Simulation summary

[HSE06 (partly with r2SCAN force constants) + T-matrix and Boltzmann transport] AlN, cerium substitutional on aluminum, defects of charge +1, no scattering by free electrons or holes, mean over crystal directions (remark: the same calculation in r2SCAN missed its lab check on dopants that give free carriers; the defect's scattering is probably a little low): k_L (300 K, defect conc. 1e17 cm⁻³) = 336 W/(m K), κ_lat(300 K) at a defect concentration of 1×10¹⁸ cm⁻³ = 315 W/(m K), lattice thermal conductivity at 300 K for a defect concentration of 1 × 10¹⁹ cm⁻³ = 244 W/(m K), 300 K lattice thermal conductivity at a defect density of 1E20 cm-3 = 110 W/(m K), lattice thermal conductivity at 300 K for a defect concentration of 1 × 10²¹ cm⁻³ = 28.1 W/(m K)
[ωB97M-V//ωB97X-D3(BJ)] reaction MoF₅(NCO)(g) → MoF₄(NCO)(g) + F(g) (remark: not checked against measurements): D_0 = 3.37 eV
[harmonic transition-state theory on r2SCAN+rVV10//rev-vdW-DF2] cyclo[CH₂CH₂CH₂CH₂CH]_ads → cyclo[CH₂CH₂CH₂CHCH]_ads + H_ads at the Co/Si-terminated CoSi₂(110) surface (remark: the same calculation in rev-vdW-DF2 missed its lab check on barriers): 200 °C forward rate constant, log10(k/s⁻¹) = 8.2, 300 °C forward rate constant, log10(k/s⁻¹) = 9.1, 400 °C forward rate constant, log10(k/s⁻¹) = 9.7, log₁₀(k_−1/s⁻¹), reverse step, per site with θ = 1 for each reacting adsorbate, T = 300 °C = 6.6
[PBEsol ΔSCF on r2SCAN geometries] ordered Hf₀.₅Zr₀.₅O₂ (Pc), pair made of a silicon substitutional on hafnium and a gallium substitutional on hafnium, polar orthorhombic phase, Hf and Zr in alternate (001) planes, charge -1, atom: Si with 4 O at 1.64 to 1.69 Å, part of the defect (remark: such values missed their lab check; the frozen core may make Si's shifts 10 to 20% too large): Si 2p core-level shift with respect to Si_Hf in the 0 charge state = -0.37 eV
[ωB97M-V//ωB97X-D3(BJ)] gas-phase elimination of the NH₂⁻ anion from MoCl₃(NH₂)⁻ to leave MoCl₃ (remark: not checked against measurements): D(0 K) = 4.85 eV
[B2GP-PLYP-D3(BJ)//ωB97X-D3(BJ)] gaseous PbI3, name: lead triiodide (remark: not checked against measurements; probably a little low, as the bonds to iodine come out too short): EA (vertical) = 3.67 eV, vertical electron detachment energy of the anion = 4.26 eV
[B2GP-PLYP-D3(BJ)//ωB97X-D3(BJ)] gas-phase dissociative ionization e⁻ + GaH2(NHMe) → GaH2 + NHMe⁺ (rearranged) + 2 e⁻ (remark: not checked against measurements): thermodynamic threshold energy at 0 K = 9.69 eV
[PBEsol on r2SCAN+rVV10 geometries] perovskite CaTiO₃:Sn (5 Sn_Ti per 8 f.u.), P1, one SQS, σ_ij = 0, pseudocubic frame with a ≤ b ≤ c (remark: not checked against measurements): mean Born dynamical charge of calcium in the a direction = 2.40 e, mean Ca BEC along b = 2.47 e, mean Ca Born charge Z* parallel to the c axis = 2.46 e, mean Born dynamical charge of titanium in the a direction = 6.06 e, mean Ti BEC along b = 5.53 e, mean Ti Born charge Z* parallel to the c axis = 5.88 e
[r2SCAN-D4//ωB97X-D3(BJ)] dissociative electron attachment to gas-phase Fe(CO)₄ producing Fe(CO)₃⁻ and CO (remark: not checked against measurements; a ground state's spin is unsure): thermodynamic threshold energy at 0 K = -0.24 eV
[transition-state theory on ωB97M-V//r2SCAN+rVV10] amorphous Si2N2O with 1.7 NH2, 3.4 OH and 3.4 NH per nm², reaction O-H* + HfCl4 → O-HfCl3* + HCl, 1.18 nm² cell, gas at 10 Pa (remark: r2SCAN+rVV10 missed its lab check on sticking probabilities; includes a surface proton's move; its edge-sharing tetrahedra may be unusually reactive; one patch of a glass that a learned potential made; the adsorbed by-product has given its proton to another atom; the saddle may be that of another motion; the slab has a lower form): log10(net TOF / s⁻¹) at 150 °C, without competing reactions = 0.4, log10(net TOF / s⁻¹) at 250 °C, without competing reactions = 2.9, log10(net TOF / s⁻¹) at 350 °C, without competing reactions = 3.9, log10(net TOF / s⁻¹) at 450 °C, without competing reactions = 3.9
[r2SCAN+rVV10] lone Cu adatom on an Pb-doped Cu(111) surface (1/4 of top-layer sites substituted) (remark: the added element's arrangement is assumed): shortest interatomic distance to Cu at the top of the lowest hopping barrier = 2.24 Å, adatom z coordinate at the saddle point of the easiest hop, with the clean surface's topmost atom at z = 0 = 1.02 Å, Bader charge at the saddle point of the lowest-barrier hop = 0.05 e, size of the adatom's Hirshfeld spin moment at the activated state of the easiest hop = 0.00 μB
[r2SCAN] amorphous Ga2O3, H atom (of a hydroxyl; nearest O at 1.002 and 1.64 Å; its O has Ga at 1.87 Å (which has 4 O), Ga at 1.95 Å (5 O)) at interstitial H (charge +1; as a hydroxyl; nearest metals Ga at 2.4 Å, Ga at 2.4 Å, Ga at 2.7 Å, Ga at 2.7 Å and Ga at 2.7 Å) (remark: such values missed their lab check, which had only other elements; a learned potential made the glass): ²H C_Q = 0.184 MHz, asymmetry parameter of the nuclear quadrupole interaction = 0.08
[transition-state theory on r2SCAN+rVV10] amorphous TiO₂ with 4.1 OH/nm², RuO4 adsorbed, supercell area of 1.46 nm² (remark: not checked against measurements; one patch of a glass that a learned potential made): Arrhenius activation energy E_a,des for desorption of the intact molecule, T = 250 °C = 0.61 eV, log10 of the pre-exponential factor for molecular desorption in s⁻¹ at 250 °C = 16.2, 150 °C rate constant for desorption as the intact molecule, as log10(k/s⁻¹) = 8.9, 250 °C rate constant for desorption as the intact molecule, as log10(k/s⁻¹) = 10.3, 350 °C rate constant for desorption as the intact molecule, as log10(k/s⁻¹) = 11.2, 450 °C rate constant for desorption as the intact molecule, as log10(k/s⁻¹) = 11.9
[HSE06] interstitial H in amorphous InGaZnO₄ (cooling rate of 3 × 10¹² K/s), averaged over samples (remark: a learned potential made the glass; not checked against measurements; the RPA puts such levels lower in energy): E_c − E(+1/-1) between the ground-state sites of the two charge states (q = -1: hydride only) = -0.88 eV
[detailed balance with unit sticking on rev-vdW-DF2] surface-bound HN(CH₃)₂ on silicon-terminated C54-TiSi₂(111) (remark: this method missed its lab check on binding energies): log10(k_des/s⁻¹) at 200 °C = 7.3, log10(k_des/s⁻¹) at 300 °C = 8.9, log10(k_des/s⁻¹) at 400 °C = 9.9
[PBE0-D3(BJ)//ωB97X-D3(BJ)] gas-phase dissociative electron attachment e⁻ + Ge(vinyl)3 → Ge(vinyl)2⁻ + C2H3 (remark: not checked against measurements): thermodynamic threshold energy at 0 K = 1.30 eV
[DD-r2SCAN] monoclinic HfO₂ (P2₁/c), arsenic substitutional on oxygen, on O bonded to 3 Hf at 2.08 Å on average, magnetization 0 μB per cell at charge +5 and 1 μB per cell at charge +4, not the lowest-energy form at charge +4 (remark: it has rearranged away from the named sites; one charge is never the lowest (negative U); the host also self-traps holes; such values missed their lab check): classical (Franck-Condon) emission energy for radiative hole capture at charge +4 = 0.72 eV, vertical photoionization energy for hole emission from charge state +5 = 4.36 eV
[ωB97M-V//ωB97X-D3(BJ)] gas-phase dissociative electron attachment e⁻ + AlF3(NCMe) → AlF2(NCMe) + F⁻, NCMe: acetonitrile (remark: not checked against measurements): thermodynamic threshold energy at 0 K = 3.89 eV
[ωB97M(2)//PBE0-D3(BJ)] gas-phase reaction V(NtBu)Br3 → V(NtBu)Br2 + Br: bond dissociation enthalpy at 298 K = 329.2 kJ/mol
[r2SCAN + Boltzmann transport with a constant mean free path] NbRh₃ (P6₃/mmc), geometry optimized at the r²SCAN level (remark: not checked against measurements): orbital MR (B ⊥ I, Bλ = 100 T nm, three-axis average) = 2.2 %, orbital MR (B ⊥ I, Bλ = 1000 T nm, three-axis average) = 34 %, longitudinal orbital MR ratio [ρ(B) − ρ(0)]/ρ(0) at Bℓ = 100 T nm, three-axis mean = 0.43 %, longitudinal orbital MR ratio [ρ(B) − ρ(0)]/ρ(0) at Bℓ = 1000 T nm, three-axis mean = 5.6 %
[ωB97M-V//ωB97X-D3(BJ)] gaseous HOCO2 (remark: not checked against measurements): adiabatic electron affinity E_ea = 3.65 eV
[HSE06 on r2SCAN geometries] amorphous In-Ga-Zn oxide (In:Ga:Zn = 5:1:3), In atom (bonded to 5 O at 2.07 to 2.17 Å), defect-free, quenched sample 1 (remark: such values missed their lab check, which had only other elements; a learned potential made the glass): ¹¹⁵In nuclear quadrupole coupling constant (C_Q) = 229 MHz
[HSE06 on r2SCAN+rVV10 geometries] Ba:ZrO₂ in the antipolar Pbca phase, 3.12 cation% Ba, with compensating V_O on 1.56% of O sites, in-plane cell vectors of the polar phase's (001) plane scaled by +2% biaxial strain, own orientation of lowest energy, one special quasi-random Zr₃₁BaO₆₃ cell (remark: not checked against measurements): calculated electronic band gap (counting any defect levels) = 5.29 eV
[scalar-relativistic r2SCAN] B + Lu system (two neutral atoms in free space), lowest-energy state found, with respect to the isolated atoms (remark: not checked against measurements): E_int at R = 0.15 Å = 10521.4 eV, E_int at R = 0.2 Å = 5797.7 eV, E_int at R = 0.25 Å = 3507.5 eV, E_int at R = 0.3 Å = 2278.2 eV, E_int at R = 0.35 Å = 1544.2 eV, E_int at R = 0.4 Å = 1072.6 eV
[HSE06] Sn-site Ag in free-standing 1T-SnS₂ single layer (remark: a lower bound, as the guest's own compounds aren't counted; not checked against measurements): formation energy of the neutral defect under Sn-rich conditions, with μ_Ag referenced to fcc Ag = 3.30 eV, formation energy of the neutral defect under S-rich conditions, with μ_Ag referenced to fcc Ag = 1.95 eV
[optB88-vdW//rev-vdW-DF2] CN/PtSi(011), Si-terminated, axes b < a < c (remark: the same calculation in rev-vdW-DF2 missed its lab check): formation energy w.r.t. CH₄(g) + NH₃(g) + H₂(g) = 2.14 eV
[r2SCAN+rVV10] polar orthorhombic (Pca21) HfO2 with Er on 6.25% of the cation sites and compensating vacancies on 1.56% of the O sites, stress-free, one quasi-random Hf30Er2O63 cell, uniform polarization reversal with oxygen crossing the cation planes, through Pbcm (remark: this method missed its lab check; real films switch at far lower fields): E_c (intrinsic, max. path slope, forward) = 18.7 MV/cm, theoretical intrinsic coercivity from the steepest slope of the polarization-reversal path, backward = 17.8 MV/cm
[r2SCAN molecular dynamics] SiO₂, lattice O atom given an initial recoil energy, α-quartz form, 0 K, 180-atom system, one knock-on event transferring 15.7 eV in the [0.1 0.09 -0.19 1] direction to an atom with 2 bonded Si neighbours, aimed 54° away from one, initial line of flight missing the Si site 1.0 Å ahead by 1.3 Å: distance between the recoiling atom and its original site 27.39 fs into the recoil = 2.22 Å, distance between the recoiling atom and its original site 41.02 fs into the recoil = 2.52 Å, distance between the recoiling atom and its original site 62.54 fs into the recoil = 3.02 Å, distance between the recoiling atom and its original site 92.5 fs into the recoil = 3.29 Å, distance between the recoiling atom and its original site 141.25 fs into the recoil = 3.24 Å, distance between the recoiling atom and its original site 208.75 fs into the recoil = 3.10 Å
[r2SCAN+rVV10] Sb adatom on free-standing monolayer h-BN (remark: not checked against measurements): E^f[X^0] with μ_Sb fixed at bulk elemental Sb = 2.62 eV
[transition-state theory with Eckart tunneling on r2SCAN-D4//ωB97X-D3(BJ)] reaction of SnCl₄ with N₂H₄ to form Sn(NH₂NH)Cl₃ and HCl in the gas phase (remark: the same calculation in ωB97M-V missed its lab check on rates): log10 of the bimolecular rate constant in cm³/(molecule·s) at 100 °C (high-pressure limit) = -18.9, log10 of the bimolecular rate constant in cm³/(molecule·s) at 200 °C (high-pressure limit) = -17.8, log10 of the bimolecular rate constant in cm³/(molecule·s) at 300 °C (high-pressure limit) = -17.0, log10 of the bimolecular rate constant in cm³/(molecule·s) at 400 °C (high-pressure limit) = -16.5
[PBEsol on r2SCAN+rVV10 geometries] a shorted capacitor of polar (Pca21) Hf0.5Zr0.5O2 (001) between Pt(110) electrodes, 8 cation planes thick, ordered alloy, fcc Pt strained to fit the film, abrupt single-domain model, polarization counted from cubic fluorite (remark: the same calculation in r2SCAN+rVV10 missed its lab check; the electrode is strained by up to 5.7%; an electrode reconstructed; includes any change in the interface's bonding): electron barrier change ΔΦ_n upon polarization switching (away from the electrode minus toward it) = -0.46 eV
[ωB97M-V//ωB97X-D3(BJ)] the gas-phase dissociative ionization e⁻ + CoH(CO)2 → CoH(CO) + CO⁺ + 2 e⁻ (remark: not checked against measurements): thermodynamic threshold energy at 0 K = 14.99 eV